First-principles data

compound & symmetry & functional & remark & result \\
\hline
Ta$_2$CrCo & Fm$\bar{3}$m & LDA & - & lowest optical phonon at the zone centre (negative if imaginary) 162.1 cm⁻¹ \\
CsKSe & P4/nmm & GGA-PBEsol & - & formation energy -1.09 eV per atom \\
CaY$_2$Al$_9$ & R$\bar{3}$m & r²SCAN & - & phonon-limited resistivity at 300 K 33.6 μΩ cm \\
Ag$_8$CuNi & Cmmm & EAM (force field) & without LO-TO splitting & highest zone-center phonon 197 cm⁻¹ \\